{"compound": "gray antimony (Sb)", "system": "(0001)-oriented surface, 11.0 Å film", "method": "PET-MAD-S 1.6 (machine-learned potential)", "specific surface energy [J/m^2]": 0.19}
{"compound": "RuPb2", "space_group": "P42/mnm, #136", "system": "(100)-oriented surface, 13.5 Å film", "method": "r2SCAN+SOC", "remark": "doubtful: it includes the strain energy of another functional's geometry", "specific surface energy [J/m^2]": 1.05}
{"compound": "Al2NP", "space_group": "P3m1", "system": "(11-20) surface, 5.2 Å film", "method": "PW91", "remark": "doubtful: it includes the strain energy of another functional's geometry", "specific surface energy [J/m^2]": 0.75}
{"compound": "SrPd2As2", "space_group": "P4/nmm", "system": "(100) surface, 6.6 Å film", "method": "PET-OMAD-S (machine-learned potential)", "specific surface energy [J/m^2]": 0.76}
{"compound": "hafnium titanate", "space_group": "C2/m, #12", "system": "(001)-oriented surface, 19.5 Å film", "method": "GGA-PBE", "specific surface energy [J/m^2]": 1.13}
{"compound": "Mo6C5", "space_group": "C2/m, #12", "system": "(110)-oriented surface, 4.4 Å film", "method": "SevenNet-l3i5 (machine-learned potential)", "specific surface energy [J/m^2]": 1.76}
{"compound": "TaNbN2", "space_group": "P-6m2", "system": "(11-20) surface, 8.9 Å film", "method": "GGA-PBE", "specific surface energy [J/m^2]": 2.46}
{"compound": "LaRhGe3", "space_group": "I4mm, #107", "system": "(100)-oriented surface, 6.6 Å film", "method": "GGA-PBEsol", "specific surface energy [J/m^2]": 1.13}
{"compound": "β-germanium nitride", "space_group": "P63/m, #176", "system": "(0001)-oriented surface, 6.2 Å film", "method": "LDA", "remark": "doubtful: it includes the strain energy of another functional's geometry", "specific surface energy [J/m^2]": 2.28}
{"compound": "AlB2-type zirconium diboride", "space_group": "P6/mmm, #191", "system": "(11-20)-oriented surface, 4.7 Å film", "method": "r²SCAN", "specific surface energy [J/m^2]": 3.40}
{"compound": "TiP-type HfP", "space_group": "P63/mmc", "system": "(11-20) surface, 7.3 Å film", "method": "r²SCAN", "specific surface energy [J/m^2]": 1.81}
{"compound": "GeSi3C3Sn", "space_group": "P3m1, #156", "system": "(11-20)-oriented surface, 6.7 Å film", "method": "PET-OMAD-S (machine-learned potential)", "specific surface energy [J/m^2]": 1.09}
{"compound": "potassium hexachloromolybdate(IV)", "space_group": "Fm-3m, #225", "system": "(111)-oriented surface, 22.5 Å film", "method": "PET-OMat-S (machine-learned potential)", "specific surface energy [J/m^2]": 0.04}
{"compound": "InGaAs2", "space_group": "P3m1, #156", "system": "(11-20)-oriented surface, 10.5 Å film", "method": "GGA-PBEsol", "remark": "doubtful: it includes the strain energy of another functional's geometry", "specific surface energy [J/m^2]": 0.49}
{"compound": "ZnAg3", "space_group": "P63/mmc", "system": "(0001) surface, 11.6 Å film", "method": "LDA", "remark": "doubtful: it includes the strain energy of another functional's geometry", "specific surface energy [J/m^2]": 1.18}
{"compound": "AgCu2", "space_group": "P-3m1, #164", "system": "(10-10)-oriented surface, 7.0 Å film", "method": "GGA-PBEsol", "specific surface energy [J/m^2]": 1.38}